{"compound": "Ca₃Pd₄Ge₄", "space_group": "Immm", "method": "r²SCAN", "intermediate-to-maximum principal plasma frequency ratio": 0.83, "solar absorption efficiency of a flat surface [%]": 46, "daylight transmittance at a film thickness of 200 nm [%]": 0.00, "plasmonic figure of merit −ε′/ε″ at 555 nm": 0.00, "reflectivity at 555 nm [%]": 47, "difference in reflectivity between polarization directions at a wavelength of 555 nm [points]": 7}
{"compound": "gamma-TeO2", "space_group": "P212121", "method": "r²SCAN", "volumetric mass density [g/cm³]": 5.58, "decomposition energy (negative if stable) [meV atom⁻¹]": -64, "cohesive energy of the solid [eV atom⁻¹]": 3.71, "experiment": "TeO2 (P41212): cohesive energy 241.8 kcal/mol; TeO2 (tetragonal, P41212): density 5.99 g/cm³ (298 K, X-ray density)"}
{"compound": "chalcopyrite CuInSe2", "space_group": "I-42d", "method": "r²SCAN", "total magnetic moment per atom [μB/atom]": 0.00}
{"compound": "PbY₂Te₄", "space_group": "C2/m", "method": "r²SCAN+rVV10", "elastic shear modulus [GPa]": 18, "E-modulus [GPa]": 46}
{"compound": "(100)-oriented beta-PbO surface", "space_group": "Pbcm", "method": "r²SCAN+rVV10", "surface energy per unit area [J m⁻²]": 0.19}
{"compound": "chalcopyrite CuGaTe₂", "space_group": "I4̄2d", "system": "temperature: 300, bands: hse06, carriers: electrons, doping: 19", "method": "perturbation theory (r²SCAN)", "ε∞ (AMSET input)": 11.5}
{"compound": "orthorhombic perovskite CaCrO₃", "method": "r²SCAN+U, Reuss's bound at 300 K", "r2SCAN+U Reuss bulk modulus BR at room temperature [GPa]": 185.7, "experiment": "bulk modulus 189 GPa (perovskite, 298 K, high-pressure x-ray diffraction)"}
{"compound": "AuSeO3", "space_group": "P-1", "method": "r²SCAN with independent particles and HSE06's gap, at 589 nm", "double refraction at 589 nm (if that is longer than the direct-gap wavelength)": 0.431, "refractive index at 589 nm (for photon energies below the direct gap)": 2.25}
{"compound": "(221)-oriented DyNi₄Si surface", "space_group": "Cmmm", "system": "no spin", "method": "r²SCAN", "surface energy per unit area [J m⁻²]": 2.08}
{"compound": "CdI2-type SiS₂", "system": "temperature: 600, carriers: holes, doping: 19", "method": "r²SCAN's bands with HSE06+D3's correction to the gap (with spin-orbit coupling)", "calculated fundamental gap including spin–orbit effects [eV]": 2.22}
{"compound": "K₂AuSb", "space_group": "Cmcm", "method": "AMSET without the carriers' screening of phonons (r²SCAN's bands fitted to HSE06's, with spin-orbit coupling)", "fraction of electron scattering due to polar phonons in the pure crystal at 600 K [%]": 97, "n-type power factor anisotropy at 600 K (AMSET, best-axis peak over worst-axis value at the same doping)": 44.6, "n-type PF_max at 600 K (AMSET, best axis) [μW/(cm K²)]": 14.0, "electrical conductivity σ calculated with AMSET for 10¹⁹ cm⁻³ electron doping at 600 K [S/cm]": 27, "electron mobility at n = 10¹⁹ cm⁻³ and 600 K (AMSET) [cm²/Vs]": 17}
{"compound": "(112)-oriented Mg₅NiPt₆ surface", "space_group": "Immm", "method": "r²SCAN", "work function φ [eV]": 4.19}